First-principles data

amorphous In-Ga-Zn oxide (In:Ga:Zn = 4:2:3), In atom (bonded to 5 O; 3.76 Å from the defect) at an O vacancy holding one H (charge +1; as H on metal; the missing O was bonded to 1 In, 1 Ga and 2 Zn; nearest metals Zn at 1.9 Å, Zn at 2.0 Å, Ga at 2.9 Å, Ga at 3.0 Å and In at 3.7 Å) by LAK on r2SCAN geometries (remark: such values missed their lab check, which had only other elements; a learned potential made the glass; includes a lasting rearrangement of the glass) → ¹¹⁵In NQCC (C_Q) 242 MHz
Si (elemental silicon), S at a substitutional site paired with an O interstitial defect, charge 0, atom: S with 3 Si at 2.20 to 2.65 Å and 1 O at 2.65 Å, part of the defect by r2SCAN ΔSCF (remark: such values missed their lab check, which had only other elements; one k-point can split like atoms by about 0.3 eV) → initial-state S 2p binding-energy shift with respect to the S_Si defect with charge 0 -1.22 eV